Simulation summary

Q: What does rev-vdW-DF2 give for Si atom adsorbed on Rh(211) at a Si precoverage of 4.5 nm⁻² (surface cell area 1.78 nm²)?
A: The q_ads (Bader) is 0.59 e, the adsorbate-induced work function change is -0.01 eV and the highest adsorbate normal-mode frequency (harmonic approximation) is 264 cm⁻¹.